Relaxed structures from a DFT study of these cases:
- an inhibitor layer of (dimethylamino)dimethyl(octyl)silane (bound by SiMe2(nOct)(NMe2) + H* → SiC10H23* + C2H7N) on amorphous HfO2 with 6.7 OH per nm²
- a full inhibitor layer of (dimethylamino)dimethyl(octyl)silane (bound by SiMe2(nOct)(NMe2) + H* → SiC10H23* + C2H7N) on amorphous HfO2 with 6.7 OH per nm²

They can include metastable forms and reference structures, such as a clean host or a free molecule. Learned potentials proposed many of the starting structures, and made any amorphous part.

A slab (H14Hf28O63), relaxed in r2SCAN+rVV10 with the first 49 atoms held:
105
Lattice="11.0452 0 0 -0.3012 10.8186 0 0 0 37.5" pbc="T T F"
H 3.936 6.808 6
O 4.147 7.473 6.655
H 0.503 1.544 7.021
H 2.618 3.776 7.005
O 1.034 0.885 7.479
O 1.971 3.436 7.627
H 6.892 8.544 7.691
O 1.544 9.102 7.87
O 9.528 8.735 8.066
Hf 3.057 7.979 8.209
H 4.377 10.627 8.22
O 2.018 6.307 8.3
O 4.565 9.685 8.312
O 6.901 8.257 8.61
Hf -0.088 9.996 8.559
O 10.165 4.413 8.75
Hf 2.333 1.742 8.914
O 4.261 1.958 8.916
Hf 1.026 4.792 8.981
H 6.879 6.044 8.958
O 9.872 0.572 9.287
O 6.962 5.309 9.578
O 7.571 2.533 9.751
Hf 8.725 8.243 9.782
O 1.72 0.124 9.932
Hf 5.617 9.168 10.042
O 1.548 3.061 10.13
Hf 8.717 4.309 10.109
O 3.958 7.954 10.117
Hf 5.618 2.347 10.356
O 9.403 6.454 10.39
O 10.53 9.066 10.431
O 5.564 0.263 10.567
Hf 8.797 1.012 10.78
O 7.66 9.826 10.836
O 0.983 5.385 10.872
O 5.046 4.194 10.951
O 6.887 7.56 10.973
O 9.74 2.813 11.216
Hf 6.206 5.764 11.69
O 1.466 8.172 11.661
Hf 0.733 10.249 11.7
Hf -0.152 6.857 11.828
Hf 0.517 3.438 11.92
O 7.726 4.499 11.956
O 4.279 2.079 12.061
O 6.846 1.814 12.203
Hf 3.387 7.977 12.179
O 5.192 9.052 12.168
O 9.958 0.164 12.262
O 0.98 1.478 12.338
O 4.173 6.113 12.328
O 2.797 10.178 12.549
Hf 5.154 0.3 12.634
O 10.298 5.038 12.595
Hf 7.383 8.697 12.744
Hf 4.027 4.004 12.768
O 9.406 8.091 12.791
O 2.089 3.873 13.16
O 6.733 6.885 13.467
O 6.69 10.459 13.487
Hf 7.482 3.125 13.609
O 5.775 4.244 13.608
O 0.451 9.904 13.728
O 0.39 6.871 13.918
Hf 10.79 1.063 13.99
O -0.07 3.154 14.228
O 3.018 8.109 14.241
O 8.861 1.724 14.26
O 4.432 0.149 14.532
Hf 10.225 5.152 14.58
O 8.282 4.698 14.803
Hf 10.157 8.594 14.752
O 7.942 8.763 14.834
Hf 2.248 10.084 14.76
H 5.799 4.865 14.924
O 3.203 5.201 15.014
Hf 7.914 0.128 15.14
O 1.574 1.225 15.069
O 6.564 1.865 15.091
Hf 1.863 3.327 15.16
O 3.905 2.86 15.296
Hf 7.419 6.693 15.376
Hf 1.93 6.801 15.374
O 9.63 10.519 15.393
O 9.46 6.838 15.619
O 0.748 5.048 15.818
O 5.882 5.307 15.843
O 0.995 8.62 15.859
Hf 4.93 1.326 16.084
O 3.116 10.68 16.709
O 6.247 10.702 16.71
Hf 4.188 4.674 16.801
O 6.638 7.644 16.955
H 6.153 9.775 16.999
O 2.351 3.587 17.245
O 2.958 6.454 17.169
H 6.05 7.142 17.539
H 2.513 10.736 17.455
O 5.041 2.801 17.612
H 1.678 4.162 17.628
H 3.161 6.916 17.986
H 5.406 2.796 18.497
O 4.912 5.532 18.488
H 5.659 5.201 18.989

A slab (C20H58Hf28O63Si2), relaxed in r2SCAN+rVV10 with the first 49 atoms held:
171
Lattice="11.0452 0 0 -0.3012 10.8186 0 0 0 37.5" pbc="T T F"
H 3.936 6.808 6
O 4.147 7.473 6.655
H 0.503 1.544 7.021
H 2.618 3.776 7.005
O 1.034 0.885 7.479
O 1.971 3.436 7.627
H 6.892 8.544 7.691
O 1.544 9.102 7.87
O 9.528 8.735 8.066
Hf 3.057 7.979 8.209
H 4.377 10.627 8.22
O 2.018 6.307 8.3
O 4.565 9.685 8.312
O 6.901 8.257 8.61
Hf -0.088 9.996 8.559
O 10.165 4.413 8.75
Hf 2.333 1.742 8.914
O 4.261 1.958 8.916
Hf 1.026 4.792 8.981
H 6.879 6.044 8.958
O 9.872 0.572 9.287
O 6.962 5.309 9.578
O 7.571 2.533 9.751
Hf 8.725 8.243 9.782
O 1.72 0.124 9.932
Hf 5.617 9.168 10.042
O 1.548 3.061 10.13
Hf 8.717 4.309 10.109
O 3.958 7.954 10.117
Hf 5.618 2.347 10.356
O 9.403 6.454 10.39
O 10.53 9.066 10.431
O 5.564 0.263 10.567
Hf 8.797 1.012 10.78
O 7.66 9.826 10.836
O 0.983 5.385 10.872
O 5.046 4.194 10.951
O 6.887 7.56 10.973
O 9.74 2.813 11.216
Hf 6.206 5.764 11.69
O 1.466 8.172 11.661
Hf 0.733 10.249 11.7
Hf -0.152 6.857 11.828
Hf 0.517 3.438 11.92
O 7.726 4.499 11.956
O 4.279 2.079 12.061
O 6.846 1.814 12.203
Hf 3.387 7.977 12.179
O 5.192 9.052 12.168
O 9.965 0.177 12.262
O 0.996 1.491 12.348
O 4.181 6.121 12.35
Hf 5.16 0.299 12.632
O 10.287 5.042 12.595
O 2.787 10.188 12.553
Hf 7.384 8.701 12.743
Hf 4.047 3.956 12.823
O 9.405 8.104 12.79
O 2.079 3.994 13.151
O 6.75 6.894 13.473
O 6.704 10.469 13.48
Hf 7.487 3.149 13.593
O 5.809 4.311 13.623
O 0.445 9.912 13.73
O 0.375 6.884 13.915
Hf 10.787 1.07 13.992
O -0.056 3.161 14.207
O 3.001 8.109 14.237
O 8.862 1.746 14.278
O 4.47 0.06 14.535
Hf 10.228 5.159 14.579
Hf 10.145 8.612 14.748
O 8.287 4.707 14.828
O 7.941 8.774 14.84
Hf 2.249 10.085 14.756
O 3.879 2.793 14.89
O 6.543 1.894 15.039
H 5.782 4.894 14.987
Hf 7.899 0.152 15.141
O 1.564 1.232 15.073
Hf 1.877 3.341 15.112
O 3.219 5.223 15.131
Hf 7.435 6.707 15.374
Hf 1.904 6.818 15.362
O 9.619 10.533 15.396
O 9.469 6.849 15.623
O 0.757 5.045 15.804
O 5.87 5.349 15.904
O 0.986 8.635 15.863
Hf 4.865 1.423 15.966
O 3.097 10.761 16.699
O 6.214 10.815 16.702
Hf 4.172 4.848 16.915
O 6.693 7.685 16.968
H 6.085 9.907 17.025
H 10.495 2.698 17.187
O 2.509 3.489 17.173
O 2.935 6.619 17.179
H 2.782 0.027 17.431
H 0.366 1.211 17.441
O 5.081 2.931 17.468
H 6.146 7.161 17.565
C 0.069 2.153 17.908
H 5.876 3.034 18
H 2.978 7.182 17.955
H 0.363 5.301 18.381
Si 1.526 3.178 18.48
O 4.873 5.535 18.65
H 10.471 1.915 18.761
H 4.431 8.593 18.894
C 0.922 4.799 19.181
H 2.887 1.284 19.392
H 1.791 5.438 19.376
H 7.266 7.381 19.595
C 2.525 2.251 19.752
H 3.048 7.993 19.841
C 4.14 8.08 19.817
H 9.816 6.334 19.938
H 3.401 2.838 20.041
Si 5.011 6.425 20.018
H 10.333 3.913 20.29
C 0.052 4.685 20.437
H 7.377 5.803 20.374
C 6.818 6.741 20.359
H 1.079 7.243 20.47
H 10.247 8.798 20.496
H 4.406 8.742 20.647
H 1.93 2.07 20.65
C 10.4 5.995 20.802
H 5.238 3.609 21.127
H 11.026 0.459 21.189
H 3.23 5.179 21.164
C 0.303 7.106 21.231
H 0.663 4.347 21.284
H 6.961 7.227 21.328
C 4.238 5.504 21.455
C 10.643 8.438 21.454
H 1.42 9.59 21.481
H 9.678 5.818 21.608
C 5.043 4.302 21.956
H 0.825 6.804 22.148
H 9.772 8.285 22.103
C 0.499 9.497 22.072
C 0.143 0.049 22.193
H 6.028 4.637 22.3
H 4.086 6.211 22.281
H 1.991 1.087 22.644
H 9.892 10.755 22.638
H 3.377 3.194 22.745
H 5.348 1.657 22.816
C 0.97 1.016 23.028
H 0.546 2.022 23.037
C 4.356 3.549 23.09
H 0.815 9.16 23.068
C 5.167 2.377 23.625
H 6.156 2.735 23.938
H 4.151 4.251 23.908
H 1.037 0.674 24.064
H 3.523 1.281 24.473
H 5.278 10.638 24.571
C 4.497 1.667 24.794
C 5.327 0.528 25.37
H 4.287 2.394 25.587
H 6.282 0.924 25.736
H 3.396 10.164 26.113
H 5.514 8.795 26.363
C 4.324 10.602 26.498
C 5.19 9.515 27.119
H 4.324 0.499 27.27
H 6.089 9.943 27.568
H 4.657 8.967 27.896
